When C_O near the a-Al₂O₃/bixbyite In₂O₃(001) interface (d_int = 0.4 Å (in a-Al₂O₃, from interface #1)) is calculated with TASK (remark: one site in one model; one charge is only metastable; includes a wider rearrangement of the stack; the same calculation in HSE06 missed its lab check), the +1/0 ionization level above the VBM of bixbyite In₂O₃ is 2.88 eV.